Calculated properties

Formula	Symmetry	Functional	Remark	Enthalpy of mixing ΔH_mix from the P3m1 end members Ta2Se3S and Ta2Te3S [meV atom⁻¹]
Ta2TeSe2S	P3m1	DFT-LDA	doubtful: it includes the strain energy of another functional's geometry	11.01